Simulation summary

- Sr2Cu3O5 in Cmmm, +1% biaxial strain in the (010) plane: HSE06 DOS near EF (about ±0.2 eV) 0.255 states/eV per atom, strain energy 1.113 meV atom⁻¹, average in-plane normal stress (+ tensile, − compressive) 1.377 GPa
- V3NiN in Pm-3m: HSE06 (remark: doubtful: a missing or small moment may come from starting with too little spin, or none) DOS near EF (about ±0.2 eV) 0.397 states/eV per atom, isotropic shear modulus μ (Hill approximation) 62.57 GPa, VRH-averaged elastic modulus E 173.8 GPa, elastic stiffness c11 376.0 GPa, elastic stiffness c12 203.8 GPa, elastic stiffness c44 50.43 GPa
- Cu₂CoSn in F4̄3m, cubic, on the lattice of Au2CoSn: PBEsol DOS near EF (about ±0.2 eV) 0.888 states/eV per atom, mean Fermi velocity ⟨vF⟩ 3.341 10⁵ m/s, spin polarization ratio near the Fermi energy -55.02 %, maximum local spin moment 1.274 μB
- LaCo₂B₂ in I4/mmm, tetragonal, on the lattice of LaTi2B2: r²SCAN DOS near EF (about ±0.2 eV) 0.883 states/eV per atom
- La5Ag4Zn in P4/mmm: PBEsol DOS near EF (about ±0.2 eV) 1.078 states/eV per atom
- Co3Ge2S2 in R-3m, +6.75% shear strain between [0001] and [1-100]: AM05 DOS near EF (about ±0.2 eV) 0.693 states/eV per atom, maximum local spin moment 0.001 μB
- Y₄TiN₅ in I4/m, tetragonal: HSE06 DOS near EF (about ±0.2 eV) 0.151 states/eV per atom
- EuPd₅ in F4̄3m, cubic: mBEEF DOS near EF (about ±0.2 eV) 1.513 states/eV per atom, spin polarization ratio near the Fermi energy 54.93 %, maximum local spin moment 6.541 μB
- NiSe₂ in C2/m, monoclinic, +2.4% biaxial strain in the (001) plane: BLYP DOS near EF (about ±0.2 eV) 0.558 states/eV per atom
- Rh₅Cu₄ in I4/mmm, tetragonal: PBEsol DOS near EF (about ±0.2 eV) 1.528 states/eV per atom
- Rh₂Pd₃ in R3̄m, rhombohedral, at 6 GPa: r²SCAN DOS near EF (about ±0.2 eV) 1.625 states/eV per atom
- V2NiRh in Cmcm, +3% uniaxial strain along [100]: PBEsol DOS near EF (about ±0.2 eV) 1.120 states/eV per atom, strain energy 4.401 meV atom⁻¹, uniaxial normal stress (compression negative) 3.870 GPa
- TiPdNiAl in P6̄m2, hexagonal, -1% biaxial strain in the (10-10) plane: r²SCAN (remark: doubtful: the differences between the cells may be largely numerical noise or rounding) DOS near EF (about ±0.2 eV) 0.675 states/eV per atom
- BaAs₃ in C2/m, monoclinic, -1% uniaxial strain along [001]: PBEsol DOS near EF (about ±0.2 eV) 0.110 states/eV per atom, strain energy 0.458 meV atom⁻¹, uniaxial normal stress (compression negative) -0.539 GPa
- SnTa₂Te₅Se in Cm, monoclinic: HSE06 DOS near EF (about ±0.2 eV) 0.293 states/eV per atom
- hexagonal WC, -1.2% uniaxial strain along [1-100]: r2SCAN+SOC DOS near EF (about ±0.2 eV) 0.128 states/eV per atom, strain energy 3.145 meV atom⁻¹, uniaxial normal stress (compression negative) -7.928 GPa